Computed values

W3O8 (space group P21), temperature: 300 / Boltzmann equation in r²SCAN+U (remark: without scattering by spins) / isotropically averaged lattice contribution to the thermal conductivity at 300 K (DFT+U, r2SCAN functional) 0.84 W/m·K / lattice thermal conductivity along the least conductive direction at 300 K (BTE, r2SCAN+U) 0.80 W/m·K / ratio of maximum to minimum directional lattice thermal conductivity at 300 K from the Boltzmann transport equation with r2SCAN+U 1.07
Cs4KBaNi6O12 (space group P-1), temperature: 300 / Boltzmann equation in r²SCAN+U (remark: without scattering by spins) / isotropically averaged lattice contribution to the thermal conductivity at 300 K (DFT+U, r2SCAN functional) 1.79 W/m·K / lattice thermal conductivity along the least conductive direction at 300 K (BTE, r2SCAN+U) 0.81 W/m·K / ratio of maximum to minimum directional lattice thermal conductivity at 300 K from the Boltzmann transport equation with r2SCAN+U 4.33
NiZnGe2O6 (space group R3), temperature: 300 / Boltzmann equation in r²SCAN+U (remark: without scattering by spins) / isotropically averaged lattice contribution to the thermal conductivity at 300 K (DFT+U, r2SCAN functional) 11.4 W/m·K / lattice thermal conductivity along the least conductive direction at 300 K (BTE, r2SCAN+U) 9.77 W/m·K / ratio of maximum to minimum directional lattice thermal conductivity at 300 K from the Boltzmann transport equation with r2SCAN+U 1.25
MnZn3O4 (space group P-43m), temperature: 300 / Boltzmann equation in r²SCAN+U (remark: without scattering by spins) / isotropically averaged lattice contribution to the thermal conductivity at 300 K (DFT+U, r2SCAN functional) 33.7 W/m·K / lattice thermal conductivity along the least conductive direction at 300 K (BTE, r2SCAN+U) 33.72 W/m·K / ratio of maximum to minimum directional lattice thermal conductivity at 300 K from the Boltzmann transport equation with r2SCAN+U 1.00
Rb5Cu5O8(O2)2 (space group C2/m), temperature: 300 / Boltzmann equation in r²SCAN+U / isotropically averaged lattice contribution to the thermal conductivity at 300 K (DFT+U, r2SCAN functional) 0.85 W/m·K / lattice thermal conductivity along the least conductive direction at 300 K (BTE, r2SCAN+U) 0.68 W/m·K / ratio of maximum to minimum directional lattice thermal conductivity at 300 K from the Boltzmann transport equation with r2SCAN+U 1.45 / mean fractional linewidth ⟨Γ/ω⟩ at T = 300 K from the r2SCAN+U phonon Boltzmann equation 5.88 % / wave-like tunneling fraction of the lattice thermal conductivity at 300 K from the Boltzmann transport equation with r2SCAN+U 27.25 %
W3Si2O12 (space group C2/c), temperature: 300 / Boltzmann equation in r²SCAN+U (remark: without scattering by spins) / isotropically averaged lattice contribution to the thermal conductivity at 300 K (DFT+U, r2SCAN functional) 1.39 W/m·K / lattice thermal conductivity along the least conductive direction at 300 K (BTE, r2SCAN+U) 1.19 W/m·K / ratio of maximum to minimum directional lattice thermal conductivity at 300 K from the Boltzmann transport equation with r2SCAN+U 1.37
Ni2NaKO4 (space group P1), temperature: 300 / Boltzmann equation in r²SCAN+U (remark: without scattering by spins) / isotropically averaged lattice contribution to the thermal conductivity at 300 K (DFT+U, r2SCAN functional) 2.46 W/m·K / lattice thermal conductivity along the least conductive direction at 300 K (BTE, r2SCAN+U) 0.78 W/m·K / ratio of maximum to minimum directional lattice thermal conductivity at 300 K from the Boltzmann transport equation with r2SCAN+U 6.24
Mo6ScSm7O30 (space group R-3), temperature: 300 / Boltzmann equation in r²SCAN+U / isotropically averaged lattice contribution to the thermal conductivity at 300 K (DFT+U, r2SCAN functional) 1.52 W/m·K / lattice thermal conductivity along the least conductive direction at 300 K (BTE, r2SCAN+U) 1.47 W/m·K / ratio of maximum to minimum directional lattice thermal conductivity at 300 K from the Boltzmann transport equation with r2SCAN+U 1.10 / mode-averaged phonon linewidth normalized by frequency at 300 K in r2SCAN with a Hubbard U correction 3.6 % / wave-like tunneling fraction of the lattice thermal conductivity at 300 K from the Boltzmann transport equation with r2SCAN+U 40.95 %